Computed values

| formula | space group | method | optical relative permittivity at the r²SCAN level |
|---|---|---|---|
| K₄Li₃Be₃BF₁₆ | Cc, monoclinic | r2SCAN, on the structure from r2SCAN+rVV10 | 1.71 |
| rubidium hexatitanate (Rb₂Ti₆O₁₃) | C2/m, monoclinic | r2SCAN, on the structure from r2SCAN | 3.71 |